[ωB97M-V//ωB97X-D3(BJ)] gaseous GeF2, name: difluorogermylene: vertical ionization energy = 11.85 eV
[B2GP-PLYP-D3(BJ)//ωB97X-D3(BJ)] gaseous TaCl2(NMe2), name: dichloro(dimethylamido)tantalum (remark: not checked against measurements; a ground state's spin is unsure): vertical ionization energy = 6.45 eV, adiabatic ionization energy (AIE) = 6.36 eV, E(neutral) − E(anion) with both at the neutral equilibrium geometry = 0.49 eV, adiabatic electron affinity (AEA) = 0.87 eV, vertical detachment energy of the anion = 1.07 eV
[ωB97M-V//ωB97X-D3(BJ)] gaseous RuCpH, name: (cyclopentadienyl)hydridoruthenium (remark: not checked against measurements): vertical ionization energy = 7.38 eV, adiabatic ionization energy (AIE) = 7.11 eV, E(neutral) − E(anion) with both at the neutral equilibrium geometry = 0.30 eV
[r2SCAN-D4//ωB97X-D3(BJ)] gaseous PdCp(OH), name: (cyclopentadienyl)(hydroxo)palladium (remark: not checked against measurements; a ground state's spin is unsure): vertical ionization energy = 7.46 eV, adiabatic ionization energy (AIE) = 7.22 eV, E(neutral) − E(anion) with both at the neutral equilibrium geometry = 1.10 eV, adiabatic electron affinity (AEA) = 1.70 eV
[r2SCAN-D4//ωB97X-D3(BJ)] gaseous Mg(O2CH)2, name: bis(formato)magnesium (remark: not checked against measurements; an electronic state is unsure): vertical ionization energy = 10.59 eV
[PBE0-D3(BJ)//ωB97X-D3(BJ)] gaseous Ni(MeCp), name: (methylcyclopentadienyl)nickel: vertical ionization energy = 6.51 eV
[r2SCAN-D4//ωB97X-D3(BJ)] gaseous SiEt2Cl2, name: dichlorodiethylsilane (remark: not checked against measurements): vertical ionization energy = 9.68 eV, adiabatic ionization energy (AIE) = 9.21 eV
[B2GP-PLYP-D3(BJ)//ωB97X-D3(BJ)] gaseous Zr(CH2SiMe3)Cl3, name: trichloro(trimethylsilylmethyl)zirconium (remark: not checked against measurements): vertical ionization energy = 9.64 eV, adiabatic ionization energy (rearranged cation) = 8.83 eV, E(neutral) − E(anion) with both at the neutral equilibrium geometry = 0.56 eV, adiabatic electron affinity (AEA) = 1.17 eV, vertical detachment energy of the anion = 1.76 eV
[PBE0-D3(BJ)//ωB97X-D3(BJ)] gaseous SiH(NsBu2), name: (di-sec-butylamido)hydridosilicon (remark: not checked against measurements): vertical ionization energy = 7.92 eV, adiabatic ionization energy (AIE) = 7.30 eV
[PBE0-D3(BJ)//ωB97X-D3(BJ)] gaseous Ru(CO)4(OH2), name: aquatetracarbonylruthenium (remark: not checked against measurements): vertical ionization energy = 7.94 eV, adiabatic ionization energy (AIE) = 6.93 eV, E(neutral) − E(anion) with both at the neutral equilibrium geometry = 0.91 eV, AEA to a weakly bound anionic complex of fragments = 1.94 eV, vertical detachment energy of the anion (weakly bound fragments) = 3.20 eV
[CCSD(T)//ωB97X-D3(BJ)] gaseous RhF(NH2), name: amidofluororhodium (remark: not checked against measurements; a ground state's spin is unsure): vertical ionization energy = 9.30 eV, adiabatic ionization energy (AIE) = 9.09 eV, E(neutral) − E(anion) with both at the neutral equilibrium geometry = 2.04 eV, adiabatic electron affinity (AEA) = 2.14 eV
[B2GP-PLYP-D3(BJ)//ωB97X-D3(BJ)] gaseous Ir(OAc), name: (acetato)iridium (remark: not checked against measurements; a ground state's spin is unsure; spin-contaminated; not a one-electron transition, so may not be a spectrum's first strong band): vertical ionization energy = 8.15 eV
[ωB97M-V//ωB97X-D3(BJ)] gaseous PbOCl, name: chlorooxolead (remark: not checked against measurements): vertical ionization energy = 10.29 eV, adiabatic ionization energy (rearranged cation) = 8.33 eV, adiabatic electron affinity (AEA) = 2.97 eV, vertical detachment energy of the anion = 3.43 eV
[ωB97M-V//ωB97X-D3(BJ)] gaseous GaOF, name: fluorooxogallium (remark: not checked against measurements): vertical ionization energy = 10.71 eV, adiabatic ionization energy (AIE) = 10.48 eV, E(neutral) − E(anion) with both at the neutral equilibrium geometry = 0.88 eV, adiabatic electron affinity (AEA) = 1.76 eV, vertical detachment energy of the anion = 2.84 eV
[r2SCAN-D4//ωB97X-D3(BJ)] gaseous Si(SiH3), name: (silyl)silicon (remark: not checked against measurements): vertical ionization energy = 7.97 eV, E(neutral) − E(anion) with both at the neutral equilibrium geometry = 1.81 eV, adiabatic electron affinity (AEA) = 1.96 eV, vertical detachment energy of the anion = 2.04 eV
[PBE0-D3(BJ)//ωB97X-D3(BJ)] gaseous HfCp, name: (cyclopentadienyl)hafnium (remark: not checked against measurements): vertical ionization energy = 5.97 eV, E(neutral) − E(anion) with both at the neutral equilibrium geometry = 0.38 eV